Calculated properties

vicinal 4H-SiC(0001̄) surface with bilayer steps and H termination, reaction SiCl2(g) + H* → SiHCl2* (insertion in a surface bond) at a surface Si atom at a step's edge, surface supercell of 2.62 nm²; ωB97M-V//r2SCAN+rVV10 with a CCSD(T) cluster correction (remark: not checked against measurements); surface reaction barrier from the adsorbed reactant, E_act: 1.01 eV; TS energy vs. separated reactants: 0.40 eV; energy barrier of the reverse step: 2.00 eV
RhAl (rhodium aluminide) in Pm3̄m, freestanding 1.16-nm-diameter nanowire oriented along the [100] direction, 24 atoms per unit cell, composition Al₁₂Rh₁₂, T = 300 K, transport along the wire axis; DFT-r2SCAN (remark: not checked against measurements); ballistic conductance: 10.5 G₀; area-specific ballistic conductance G_bal/A: 0.763 ×10¹⁵ S/m²; conductance per unit cross section relative to bulk in the ballistic limit: 1.63; σ/σ_bulk (same constant τ): 1.25
gas-phase dissociation Li(Me-amd) → Li + Me-amd, Me-amd: N,N'-dimethylacetamidinato; CCSD(T)//ωB97X-D3(BJ) (remark: not checked against measurements); bond dissociation energy (BDE) at 0 K: 3.85 eV
BaCu4As2 in R-3m, r2SCAN structure; r2SCAN+SOC + Boltzmann transport with a constant mean free path (remark: not checked against measurements); Δρ⊥/ρ0 (orbital, averaged over three axes, Bλ = 100 T·nm): 1.1 %; Δρ⊥/ρ0 (orbital, averaged over three axes, Bλ = 1000 T·nm): 42 %; longitudinal orbital MR ratio [ρ(B) − ρ(0)]/ρ(0) at Bℓ = 100 T nm, three-axis mean: 0.43 %; longitudinal orbital MR ratio [ρ(B) − ρ(0)]/ρ(0) at Bℓ = 1000 T nm, three-axis mean: 13 %
RuSi in Pm-3m, free-standing 0.44 nm thick (100) film, 3 atomic layers, both faces Si-terminated, 300 K, current along [011]; PBEsol on rescaled r2SCAN geometries (remark: not checked against measurements); ballistic conductance per unit width: 5.09 G₀/nm; area-specific ballistic conductance G_bal/A: 0.903 ×10¹⁵ S/m²; conductance per unit cross section relative to bulk in the ballistic limit: 2.00; σ/σ_bulk (same constant τ): 1.22
first transition state in the aqueous cleavage of the Si-Si bond of Si(GeH3)(SiH3)(OH)-SiH3 (a cluster model of SiGe) by HF2⁻, 3 further explicit waters, etchant at 1 mol/L, associative path; at this point: Si-F forms and 2 H transfers; B3LYP-D4/C-PCM; Si–Si(leaving group) distance: 2.350 Å; imag. freq. (abs. value): 109 cm-1; d(Si–F) of the forming bond: 2.144 Å; entering group–reaction centre–leaving group angle: 79 degrees
reaction Si2H6* + I* → SiH3SiH2* + HI* on Si-terminated ZrSi2(021) (axes c < a < b); harmonic transition-state theory on r2SCAN+rVV10//rev-vdW-DF2 (remark: the same calculation in rev-vdW-DF2 missed its lab check on barriers; the path may rise further; only an estimate, as no saddle converged); log10 of the reverse rate constant in s⁻¹ at 300 °C, per site at unit coverages: 8.1
interstitial O in a non-crystalline In-Ga-Zn mixed oxide (In:Ga:Zn = 5:1:6 by moles of metal), peroxide configuration when the defect charge is 0, one O coordinated by Zn (2.04 Å) and In (2.22 Å), the other by three In (2.36, 2.44, 2.47 Å), Fermi energy at the conduction band edge, referenced to ½O₂; HSE06 (relaxed in HSE06) (remark: a learned potential made the glass; not checked against measurements, and a related check on crystals missed; one site in one model); energy of formation for charge state 0: 0.79 eV
gas-phase dissociative ionization e⁻ + SnMe(NMe2)3 → Sn(NMe2)3 + CH3⁺ + 2 e⁻; PBE0-D3(BJ)//ωB97X-D3(BJ) (remark: not checked against measurements); thermochemical threshold Eth(0 K): 12.51 eV
a-In–Ga–Zn–O with cation ratio In:Ga:Zn = 3:1:1, In atom (bonded to 5 O; to 6 O without the defect; 2.23 Å from the defect) at an O vacancy (charge 0; the missing O was bonded to 3 In; nearest metals In at 1.7 Å, In at 1.8 Å, In at 2.2 Å, In at 3.2 Å and Ga at 3.6 Å); LAK on r2SCAN geometries (remark: such values missed their lab check, which had only other elements; a learned potential made the glass); ¹¹⁵In nuclear quadrupole coupling constant (C_Q): -325 MHz
t-phase ZrO₂ (P42/nmc) with 6.25% Er (cation-site basis) and 1.56% compensating O vacancies (O-site basis), stress-free, Zr₃₀Er₂O₆₃ SQS supercell, one configuration; r2SCAN+rVV10; cell volume divided by the number of cation sites: 33.66 Å³
clean (001) face of HfO₂ in the monoclinic phase, surface Hf atom (bonded to 6 O, and to S of the adsorbate; 1.0 Å below the adsorbate-free surface's top heavy atom) beside reacted EtSH (split into C2H5S (on Hf) and H (on O)), adsorption density 0.95 nm⁻²; HSE06 ΔSCF on r2SCAN+rVV10 geometries (remark: its lab check passed, but had no case like this; the surface is metastable, as it has a lower form; other products may be lower; less sure for a transition metal in a compound); ΔBE(Hf 4f7/2) vs. the substrate peak: 0.16 eV